DFT results

[r²SCAN with HSE06 band edges] tetragonal BaO3Ti, sulfur incorporated on the oxygen sublattice (SO), Wyckoff site 1b, coordination number 2 with Ti ligands, mean distance 2.05 Å, optimal growth conditions for this dopant, elemental-referenced chemical potentials -0.42 eV (S) and -2.46 eV (O) (remark: the perfect host is probably unstable at 0 K; not checked against measurements): formation energy with Fermi level at valence band top (charge +3) = -0.95 eV, formation energy with Fermi level at valence band top (charge +2) = -0.26 eV, formation energy with Fermi level at valence band top (charge +1) = 1.32 eV, formation energy with Fermi level at valence band top (charge 0) = 2.26 eV, formation energy with Fermi level in mid gap = 2.26 eV